DFT results

[HISS] B on Si's site with added H near the interface of Si4O5N2 on Si(001), 7.7 Å into the Si from interface 1 (remark: one site in one model; shallow levels aren't counted): thermodynamically stable charge state across the entire band gap of Si = 0.00 e
[HSE06] Si-Si + O complex at a regular bond near the SiO2/Si(001) interface, distance from interface 2 into the amorphous SiO2: 0.2 Å (remark: one site in one model; shallow levels aren't counted): thermodynamically stable charge state across the entire band gap of Si = 0.00 e
[HSE06] O vacancy near the interface of ZrO2/SiO2 on Si(001), 0.4 Å into amorphous SiO2 from interface 3 (second SiO2/ZrO2 interface), site bonded to 1 Si and 2 Zr (remark: one site in one model; shallow levels aren't counted): thermodynamically stable charge state across the entire band gap of Si = 0.00 e
[HSE06] interstitial O near the Si2N2O/Si(001) interface, depth 0.3 Å in Si (interface 2), bonded to 2 Si in charge state 0 and to 2 Si in charge state -2 (remark: one site in one model; shallow levels aren't counted): thermodynamically stable charge state across the entire band gap of Si = 0.00 e
[r2SCAN] oxygen vacancy near the interface of silicon (001) with HfO2, depth 1.1 Å into a-HfO2 above interface 1, the upper Si(001) face (remark: one site in one model; shallow levels aren't counted): thermodynamically stable charge state across the entire band gap of Si = 0.00 e
[HISS] Si dangling bond (backed by two Si and one O) with added O near the interface of HfSiO4 on Si(001), interface 2 (lower Si(001) face in contact with HfSiO4), 0.6 Å into the Si (remark: one site in one model; shallow levels aren't counted; a lower structure may be missing; the passivant also bonds to other atoms; includes a wider rearrangement of the stack): thermodynamically stable charge state across the entire band gap of Si = -1 e
[HSE06] O vacancy near the interface of Hf0.5Zr0.5O2/SiO2 on Si(001), 0.6 Å into the amorphous SiO2 from interface 2, the first interface of SiO2 with Hf0.5Zr0.5O2, at a site bonded to 2 Si (remark: one site in one model; shallow levels aren't counted): thermodynamically stable charge state across the entire band gap of Si = 0.00 e
[HSE06] N on Si's site with added H near the interface of Si3N4 on Si(001), 2.1 Å into the Si from interface 1 (remark: one site in one model; shallow levels aren't counted; includes a wider rearrangement of the stack): thermodynamically stable charge state across the entire band gap of Si = 0.00 e
[r2SCAN] Sb-for-Si substitution at the (Si2O)≡Si• dangling-bond site near Al2O3 on Si(001), interface 2 (lower Si(001) face in contact with Al2O3), 0.6 Å into the Si (remark: one site in one model; shallow levels aren't counted): thermodynamically stable charge state across the entire band gap of Si = -1 e